CaNbIr (P4/nmm) by r2SCAN meta-GGA → shortest Nb–Ir bond length 2.56 Å, shortest Ca–Ir bond length 3.18 Å
TmPt2B (P6222) by r2SCAN meta-GGA (remark: metallic, and in good metals electrons carry most of the heat) → Pugh's ratio B/G 3.21, speed of longitudinal sound waves 4.13 km s⁻¹, S-wave velocity V_S 1.94 km s⁻¹, mean sound velocity v_m 2.18 km s⁻¹, Debye temperature θ_D 259 K, minimum lattice thermal conductivity 0.71 W/(m·K)
Pd8Zn2S (Immm) by r2SCAN meta-GGA → plasma frequency ω_p 3.67 eV, Fermi velocity v_F (rms) 4.50 ×10⁵ m/s, electrical resistivity times electron MFP 17.4 ×10⁻¹⁶ Ω m², minimum plasma frequency 3.51 eV, largest intraband plasma frequency 3.93 eV, ρλ along the most favorable axis 16.2 ×10⁻¹⁶ Ω m²
Ba2YBiO6 (C2/m) by r2SCAN meta-GGA → ΔE(VB1–VB2) 0.04 eV
Gd2YPt2CuIn3 (Amm2) by r2SCAN meta-GGA → 5d orbital population per Gd atom (occupied states) 2.1, occupied Gd 5d band centre relative to E_F -2.60 eV, 4f orbital population per Gd atom (occupied states) 7.1, occupied Gd 4f band centre relative to E_F -5.28 eV, 4d orbital population per Y atom (occupied states) 2.0, occupied Y 4d band centre relative to E_F -2.51 eV
Pt4CuZn8 (Pmm2) by r2SCAN meta-GGA → Bader volume averaged over Pt sites 19.6 Å3, Bader volume averaged over Cu sites 12.1 Å3, Bader volume averaged over Zn sites 12.1 Å3
K3NaP2O6F2 (P-3m1) by r2SCAN meta-GGA → average electron effective mass 0.53 m0
In5Ga6Sn (C2/m) by r2SCAN meta-GGA → DOS at the Fermi level (SOC included) 0.39 per eV per atom
ScZrZn4 (Immm) by r2SCAN meta-GGA → Bader volume averaged over Sc sites 11.8 Å3, Bader volume averaged over Zr sites 16.1 Å3, Bader volume averaged over Zn sites 18.6 Å3
MgZrNi (Cmcm) by r2SCAN meta-GGA → volume 19 Å^3/atom
LaCoIn2 (Cmcm) by r2SCAN meta-GGA → real part ε_1 of the complex permittivity for 633 nm light 7.1, imaginary part of the dielectric function at 633 nm 23
Sr2AgAu3 (Cm) by r2SCAN meta-GGA → 46 component of the elastic stiffness tensor in Voigt notation 1.6 GPa
CaAg4As2 (R-3m) by r2SCAN meta-GGA → interband contribution to ε_2 at 3 eV 13, interband contribution to ε_2 at 5 eV 7.0
NiPdTe4 (P2/m) by r2SCAN+rVV10 → DOS at the Fermi level (SOC included) 0.49 per eV per atom
YPt6Cu (P4/mmm) by r2SCAN meta-GGA → shortest Pt–Cu bond length 2.72 Å, shortest Pt–Pt distance 2.72 Å, shortest Y–Pt bond length 2.82 Å
KMnTe2 (I-4m2) by r2SCAN+rVV10 → shortest Mn–Te bond length 2.65 Å, shortest K–Te bond length 3.63 Å
TlSCN (Pbcm) by r2SCAN meta-GGA → average electron effective mass 0.47 m0
Hf3Ni2RhGa3 (P-62m) by r2SCAN meta-GGA → unscreened free-carrier plasma energy ħω_p 2.92 eV, smallest principal value of unscreened ħω_p 1.23 eV, energy of the lowest plasmon mode 17.56 eV, fraction of incident sunlight absorbed by an opaque specimen 49 %, T_lum (film thickness 10 nm) 18 %, hyperbolic bandwidth 0.23 eV
Cr2Pd2C (R-3m) by r2SCAN meta-GGA → plasma frequency ω_p 3.35 eV, Fermi velocity v_F (rms) 2.73 ×10⁵ m/s, electrical resistivity times electron MFP 13.4 ×10⁻¹⁶ Ω m², minimum plasma frequency 1.71 eV, largest intraband plasma frequency 3.92 eV, ρλ along the most favorable axis 9.98 ×10⁻¹⁶ Ω m²
Na2TiPoO6 (R3) by r2SCAN meta-GGA → electron density-of-states effective mass 1.1 m0, effective conduction band density of states (300 K) 2.8e+19 cm⁻³, ΔE to next CB 2.62 eV, m_h 7.9 m0, density of states effective mass of holes 19 m0, valence-band effective DOS at 300 K 2.1e+21 cm⁻³
Ti3TaN (C2/m) by r2SCAN meta-GGA → calculated E_g 0.0 eV
ZrTi3Ru4 (Pmmm) by r2SCAN meta-GGA → electronic density of states at the Fermi level N(E_F) 0.25 per eV per atom
Ag5PTe2S4 (Amm2) by r2SCAN meta-GGA → DOS at the Fermi level (SOC included) 0.05 per eV per atom
VCrMn (P4mm) by r2SCAN meta-GGA → ⟨ε_2^inter⟩ (800–2500 nm) 28